TaW5Mo2 (No. 55), neutral W(Mo) center, 32-atom simulation cell, with respect to the elemental phases | HSE06 (remark: doubtful: it includes the strain energy of another functional's geometry) | formation enthalpy 0.07 eV
MnPd5 (Amm2), neutral Pd vacancy (site 1 of 3), 36-atom cell, Pd-rich | SevenNet-0 (machine-learned potential) | formation enthalpy 0.97 eV
lithium chromium pyrophosphate (LiCrP2O7) (No. 4), neutral V(O) center (site 1 of 7), 44-atom simulation cell, with respect to the elemental phases | PBEsol | formation enthalpy 4.33 eV
Nb3W3Mo (No. 8), neutral Mo(Nb) center (site 2 of 3), 28-atom simulation cell, with respect to the elemental phases | PBEsol | formation enthalpy -0.09 eV
MgRh2BiO6 (R3), neutral Rh-on-Bi antisite, 40-atom cell, from the pure elements | r2SCAN | formation enthalpy 0.96 eV
PdNi2Ge2Si (No. 99), neutral V(Pd) center, 24-atom simulation cell, with respect to the elemental phases | PET-OMat-S (machine-learned potential) | formation enthalpy 1.33 eV
Tl2MnSnTe4 (No. 121), neutral Te(Sn) center, 32-atom simulation cell, with respect to the elemental phases | HSE06 (remark: not the ground state; doubtful: it includes the strain energy of another functional's geometry) | formation enthalpy 1.87 eV
SrCa2Zn2Si2 (R-3m), neutral Zn vacancy, 28-atom cell, from the pure elements | PET-OMat-S (machine-learned potential) | formation enthalpy 1.24 eV
In7GaTe3Se5 (No. 156), neutral V(Se) center (site 1 of 5), 48-atom simulation cell, with respect to the elemental phases | LDA (remark: doubtful: it includes the strain energy of another functional's geometry) | formation enthalpy 2.63 eV
Cd8Se3Te5 (Cm), neutral Cd vacancy (site 4 of 5), 32-atom cell, from the pure elements | PBEsol+D3 (remark: doubtful: it includes the strain energy of another functional's geometry) | formation enthalpy 2.80 eV
SrZn (Pnma), neutral Zn vacancy, 32-atom cell, Sr-rich | PET-OMAD-S (machine-learned potential) | formation enthalpy 0.33 eV
HfTiSSe3, neutral V(S) center in a sheet, 36-atom simulation cell, with respect to the elemental phases | LDA (remark: doubtful: it includes the strain energy of another functional's geometry) | formation enthalpy 2.32 eV
SrRuCuO5 (C2/c), neutral Sr vacancy, 32-atom cell, from the pure elements | optPBE-vdW (remark: doubtful: it includes the strain energy of another functional's geometry) | formation enthalpy 7.70 eV
Mg3CdZn2O6 (C222), neutral Cd-on-Zn antisite, 24-atom cell, from the pure elements | r2SCAN+D3(BJ) | formation enthalpy 1.17 eV
BiFeAl2O6 (R3), neutral O vacancy (3-fold site), 40-atom cell, from the pure elements | r2SCAN+rVV10 (remark: not the ground state; doubtful: a label or description may not fit the structure that was computed) | formation enthalpy 3.88 eV
GaAlSb2 (No. 115), neutral V(Ga) center (site 2 of 2), 48-atom simulation cell, with respect to the elemental phases | r2SCAN (remark: doubtful) | formation enthalpy 2.55 eV